Calculated properties

Compound	Symmetry	Case	Functional	Remark	Result
monoclinic ZrO2	#14	Y_Zr–C_O complex	HSE06	-	transition level above valence band (-1/-3) 3.37 eV; transition level below conduction band (-1/-3) 1.84 eV
Sr4Nb2O9	P63/m	O vacancy, site 12i at 0.08 0.35 0.6	HSE06	further charges may be stable	transition level above valence band (+2/+1) 3.28 eV; transition level below conduction band (+2/+1) 2.13 eV; transition level above valence band (+1/0) 3.74 eV; transition level below conduction band (+1/0) 1.67 eV
brannerite-type ZnV2O6	#12	point defect Zn_i	r2SCAN with HSE06 band edges	further charges may be stable	transition level above valence band (+2/+1) 2.50 eV; transition level below conduction band (+2/+1) 1.32 eV
monoclinic Mg2Pt3O8	C2/m, #12	dysprosium on the platinum site, 4h site at (0, 0.25, 0.5)	r2SCAN with HSE06 band edges	further charges may be stable; 4f levels left out	transition level above valence band (0/-1) 0.57 eV; transition level below conduction band (0/-1) 2.47 eV
ordered Mg0.5Cd0.5Te0.25Se0.75	#5	point defect Ho_Cd	r2SCAN+rVV10 with HSE06 band edges	4f levels left out	transition level above valence band (+1/0) 2.35 eV; transition level below conduction band (+1/0) 0.04 eV
3R-CuRhO2	-	point defect Co_Rh	r2SCAN with HSE06 band edges	-	transition level above valence band (0/-1) 1.47 eV; transition level below conduction band (0/-1) 0.78 eV
V2O5	#62	point defect O_i	DD-RSH-CAM	-	transition level above valence band (+4/+2) 0.68 eV; transition level below conduction band (+4/+2) 4.25 eV; transition level above valence band (+2/+1) 3.00 eV; transition level below conduction band (+2/+1) 1.92 eV; transition level above valence band (+1/0) 3.60 eV; transition level below conduction band (+1/0) 1.33 eV
K2Pb(OH)6	R-3	O vacancy	DD-RSH-CAM	further charges may be stable	transition level above valence band (+2/+1) 3.85 eV; transition level below conduction band (+2/+1) 2.12 eV; transition level above valence band (+1/0) 4.78 eV; transition level below conduction band (+1/0) 1.19 eV
ordered Hg0.25Cd0.75Te	#115	point defect V_Te, 2g (0, 0.5, 0.13)	DD-RSH-CAM	-	transition level above valence band (+2/0) 0.69 eV; transition level below conduction band (+2/0) 0.75 eV
HfI4	#15	point defect Al_Hf	r2SCAN+rVV10 with HSE06 band edges	-	transition level above valence band (+1/0) 0.16 eV; transition level below conduction band (+1/0) 2.70 eV; transition level above valence band (0/-1) 0.88 eV; transition level below conduction band (0/-1) 1.99 eV
Ag2ZnIn2S5	#8	point defect In_Zn	r2SCAN with HSE06 band edges	-	transition level above valence band (+1/0) 1.22 eV; transition level below conduction band (+1/0) 0.02 eV
CdInSbTe	R3m	O on Sb's site	r2SCAN+rVV10 with HSE06 band edges	-	transition level above valence band (+1/0) 0.75 eV; transition level below conduction band (+1/0) 0.06 eV; transition level above valence band (0/-1) 0.79 eV; transition level below conduction band (0/-1) 0.03 eV
h-BN	#194	V_N–C_B complex	HSE06	C_B–v_N can rearrange into a lower defect	transition level above valence band (+2/+1) 1.02 eV; transition level below conduction band (+2/+1) 4.53 eV; transition level above valence band (+1/0) 2.41 eV; transition level below conduction band (+1/0) 3.14 eV; transition level above valence band (0/-2) 3.91 eV; transition level below conduction band (0/-2) 1.64 eV
W3Se4S2	#187	point defect H_i	DD-RSH-CAM	The perfect crystal gains by a distortion that a defect or a carrier set off in another calculation, so it is probably unstable at 0 K, and these numbers are for the undistorted form	transition level above valence band (+1/0) 1.11 eV; transition level below conduction band (+1/0) 0.06 eV
AgInTeSe	#9	point defect V_Se	HSE06	-	transition level above valence band (+2/0) 0.23 eV; transition level below conduction band (+2/0) 0.69 eV
ZnTi(BO3)2	P21/c	interstitial O	r2SCAN with HSE06 band edges	-	transition level above valence band (+2/+1) 0.75 eV; transition level below conduction band (+2/+1) 3.64 eV; transition level above valence band (+1/0) 1.02 eV; transition level below conduction band (+1/0) 3.37 eV; transition level above valence band (0/-2) 2.42 eV; transition level below conduction band (0/-2) 1.97 eV